MoS₄W (space group Pmmn) was studied in PBE+D3(BJ), where its cell volume per atom equals 17.3 A^3/atom.
Within DFT-PBEsol, Fe₂GdGe₂ (space group I4/mmm) is found to have a cell volume per atom of 15.7 A^3/atom.
Within DFT-PBE, GeHfN₈Si₄ (space group Pm) is found to have a cell volume per atom of 12.0 A^3/atom.
Mo₃Se₈W (space group Pmm2) was studied in GFN1-xTB (tight binding) (remark: doubtful: it relaxed to a cell whose proportions differ from the given one's by over 8%), where its cell volume per atom equals 19.7 A^3/atom.